Calculations on ordered Sn$_{0.5}$Si$_{0.5}$O$_2$ [Cmmm] ([001]–[010] shear strain: +3%) with rigid-ion Morse (force field) yield an energy relative to the unstrained cell of 1.077 meV/atom and a shear stress of 1.244 GPa.

Calculations on RbKMg2Sb2 [P4mm] with DFT (PBEsol) (remark: doubtful) yield a hole mass (harmonic mean over directions) of 0.492 m_e.